First-principles data

1. CdInPS (R3m, rhombohedral), lithium-on-cadmium substitution, under the most favorable growth conditions for the defect: r²SCAN+rVV10 with HSE06 band edges (remark: further charges may be stable) formation energy with Fermi level at valence band top (charge 0) 1.25 eV, formation energy with Fermi level at valence band top (charge -1) 1.52 eV